First-principles data

amorphous SiO2 with 4.1 OH per nm², C atom (in C3H7O2V; bonded to 3 H and C; one of 2 alike) of the adsorbed product of the step O-H* + O-VO(OiPr)2* → (O)2VO(OiPr)* + iPrOH (earlier: VO(OiPr)3 binds at O-H and loses OiPr as iPrOH), coverage 0.69 per nm² by PBEsol ΔSCF on r2SCAN+rVV10 geometries (remark: not checked against measurements; one small patch, and a learned potential made the glass; the surface is metastable, as it has a lower form; the product may have lower forms) => core-level C 1s binding-energy shift (relative to C bonded to 3 H and C in gaseous VO(OiPr)3) 0.10 eV
carbon [Fd-3m], pair made of S on a lattice site and S on a lattice site, charge -2, atom: C with 2 C at 1.44 to 1.47 Å and 2 S at 1.67 to 1.94 Å, 1.5 Å from the defect by PBEsol ΔSCF on r2SCAN geometries (remark: such values missed their lab check; one k-point can split like atoms by about 0.3 eV) => binding-energy shift of the C 1s photoemission peak from its position in the defect-free material -4.32 eV
bare (-111) surface of monoclinic HfO2, C atom (bonded to 2 H, O and C; one of 4 alike) of intact adsorbed Si(OEt)4, at a coverage of 0.76/nm² by HSE06 ΔSCF on r2SCAN+rVV10 geometries (remark: not checked against measurements) => core-level C 1s binding-energy shift relative to C bonded to 2 H, O and C in gaseous Si(OEt)4 -0.14 eV
bare θ-TaN(0001), ending in Ta, C atom (in C2H6Si; bonded to 3 H and Si) of reacted SiMe3Cl (split into C2H6Si (on Ta), CH3 (on Ta) and Cl (on Ta)), at a coverage of 1.12/nm² by PBEsol ΔSCF on r2SCAN+rVV10 geometries (remark: not checked against measurements; the surface is metastable, as it has a lower form; other products may be lower) => C 1s core-level shift relative to C bonded to 3 H and Si in gas-phase SiMe3Cl (adsorbate-free surface's work function added) -0.90 eV
SiO2 on the polar planes of SiC (4H polytype, model 4), C atom (bonded to 1 H at 1.09 Å and 3 C at 1.63 to 1.65 Å; bonded to the added H; 0.9 Å into the 4H-SiC from the interface at the Si face (0001) of 4H-SiC) at a regular C-C bond with added 2 H (charge +2; 0.1 Å into the 4H-SiC from the interface at the Si face (0001) of 4H-SiC) in a stack by PBEsol ΔSCF on HSE06 geometries (remark: atoms' shifts narrowly missed their lab check; one small model of the interface; a bond of the stack has broken; the named bond stays whole, and another breaks) => C 1s core-level shift relative to the mean binding energy inside defect-free 4H-SiC 3.45 eV, ΔE_init(C 1s) relative to the mean binding energy inside defect-free 4H-SiC 3.05 eV, screening contribution to the C 1s binding-energy shift, referenced to the average peak position inside the 4H-SiC without the defect 0.40 eV
clean anatase TiO2(101), C atom (bonded to 3 H and Ga; one of 3 alike) of intact adsorbed GaMe3, at a coverage of 0.86/nm² by PBEsol ΔSCF on r2SCAN+rVV10 geometries (remark: not checked against measurements) => chemical shift ΔE_b of the C 1s core level relative to C with 3 H and one Ga as bonded neighbours in an isolated Ga(CH3)3 molecule -1.29 eV
(2×2) phase of fcc-site O on Ir(111) at 1/4 ML coverage, C atom (in C3CoNO4; bonded to O and Co, and to Ir of the surface) of reacted Co(CO)3(NO) (split into C2CoNO3 (on Ir) and CO (on Ir and O)), at a coverage of 0.98/nm² by RPBE ΔSCF on r2SCAN+rVV10 geometries (remark: not checked against measurements; other products may be lower) => C 1s CLS with the bare substrate's work function added, vs. gaseous Co(CO)3(NO) (C site bonded to O and Co) -2.51 eV
bare Ge(100) in the p(2×2) buckled-dimer reconstruction, C atom (in C4H10AlO; bonded to 3 H and Al) of the adsorbed product of the step AlMe2(OiPr) → AlMe(OiPr)* + Me*, at a coverage of 0.78/nm² by PBEsol ΔSCF on r2SCAN+rVV10 geometries (remark: not checked against measurements; the product may have lower forms) => ΔBE(C 1s) vs. C bonded to 3 H and Al in AlMe2(OiPr)(g) -1.09 eV
clean GaN(10-10) surface, C atom (in C2H5; bonded to 3 H and C; 2.7 Å above the adsorbate-free surface's top heavy atom) of reacted AlEt3 (split into C2H5Al (on Ga and N) and 2 × C2H5 (on Ga)), at a coverage of 1.01/nm² by r2SCAN ΔSCF on r2SCAN+rVV10 geometries (remark: not checked against measurements; other products may be lower) => C 1s core-level shift with respect to C bound to 3 H and one C in gas-phase triethylaluminum -1.08 eV, C 1s initial-state shift with respect to C bound to 3 H and C in the gas-phase AlEt3 molecule 0.28 eV, screening contribution to the C 1s CLS with respect to C bonded to 3 H and C in AlEt3(g) -1.36 eV
hydroxylated α-Al2O3(1-102), with 4.1 terminal OH and 4.1 bridging OH per nm², C atom (bonded to H, N and C; one of 2 alike) of intact adsorbed pyridine, coverage 0.82 per nm² by HSE06 ΔSCF on r2SCAN+rVV10 geometries (remark: not checked against measurements) => C 1s CLBE shift referenced to the C bonded to H, N and C in the free pyridine molecule -0.58 eV
Si0.5Ge0.5(100)-p(2×2) (clean, asymmetric-dimer model), C atom (bonded to 2 H and 2 C; one of 2 alike) of intact adsorbed Ru(EtCp)2, at a coverage of 0.82/nm² by HSE06 ΔSCF on r2SCAN+rVV10 geometries (remark: not checked against measurements; one random arrangement of the alloy; partly dissociated, with a bond stretched by over 18%) => core-level C 1s binding-energy shift (relative to C bonded to 2 H and 2 C in gaseous Ru(EtCp)2) -0.40 eV
bare (-111) surface of monoclinic ZrO2, C atom (bonded to H, 2 C and Zr; one of 5 alike) of intact adsorbed ZrCp(NMe2)3, at a coverage of 0.75/nm² by HSE06 ΔSCF on r2SCAN+rVV10 geometries (remark: not checked against measurements) => C 1s core-level shift (CLS) vs. C bonded to H, 2 C and Zr in gas-phase ZrCp(NMe2)3 0.28 eV
1 ML H(fcc)/Ru(0001), C atom (bonded to 3 H and N; one of 8 alike) of intact adsorbed Hf(NMe2)4, at a coverage of 0.99/nm² by PBEsol ΔSCF on r2SCAN+rVV10 geometries (remark: not checked against measurements; partly dissociated, with a bond stretched by over 18%; a bond of the surface opens) => core-level C 1s binding-energy shift (relative to C bonded to 3 H and N in gaseous Hf(NMe2)4, a mean over 8 such atoms, after adding the adsorbate-free surface's work function) -0.60 eV
bare AlN(10-10), C atom (in C9H24HfN3; bonded to 3 H and N; C-N 1.45 Å; one of 2 alike) of reacted Hf(NEtMe)4 (split into C9H24HfN3 (on Al and N) and C3H8N (on Al)), coverage 0.59 per nm² by PBEsol ΔSCF on r2SCAN+rVV10 geometries (remark: not checked against measurements; other products may be lower) => C 1s core-level shift (CLS) vs. C bonded to 3 H and N in gas-phase TEMAH, averaged over 4 such atoms 0.18 eV
β-Si3N4(0001) with 6.0 NH2 and 6.0 NH per nm², C atom (in a molecule with no bond to the surface; bonded to 3 H and Hf) of intact adsorbed Hf(MeCp)2Me(OMe), coverage 0.67 per nm² by PBEsol ΔSCF on r2SCAN+rVV10 geometries (remark: not checked against measurements) => core-level C 1s binding-energy shift (relative to C bonded to 3 H and Hf in gaseous Hf(MeCp)2Me(OMe)) -0.95 eV
bare C54-TiSi2(001), C atom (bonded to 3 H and N; one of 8 alike) of intact adsorbed Ti(NMe2)4, coverage 0.64 per nm² by RPBE ΔSCF on r2SCAN+rVV10 geometries (remark: not checked against measurements; the thin slab distorts; the surface is metastable, as it has a lower form; partly dissociated, with a bond stretched by over 18%) => core-level C 1s binding-energy shift (relative to C bonded to 3 H and N in gaseous Ti(NMe2)4, a mean over 8 such atoms, after adding the adsorbate-free surface's work function) -1.65 eV
clean NiSi(010) surface (indexed in Pnma with b as the shortest axis), C atom (bonded to 3 H and B, and to Si of the surface) of intact adsorbed BMe3, at a coverage of 0.89/nm² by RPBE ΔSCF on r2SCAN+rVV10 geometries (remark: not checked against measurements; the thin slab distorts; the surface is metastable, as it has a lower form) => core-level C 1s binding-energy shift (relative to C bonded to 3 H and B in gaseous BMe3, after adding the adsorbate-free surface's work function) -0.95 eV
uncovered (111) face of copper, C atom (bonded to O and 3 C; one of 4 alike) of intact adsorbed Hf(OtBu)4, at a coverage of 0.67/nm² by r2SCAN ΔSCF on r2SCAN+rVV10 geometries (remark: not checked against measurements; a charge-transfer final state, so the main line may lie higher) => core-level C 1s binding-energy shift (relative to C bonded to O and 3 C in gaseous Hf(OtBu)4, after adding the adsorbate-free surface's work function) -0.20 eV, final-state (screening) part of the C 1s shift (relative to C bonded to O and 3 C in gaseous Hf(OtBu)4, after adding the adsorbate-free surface's work function) -1.38 eV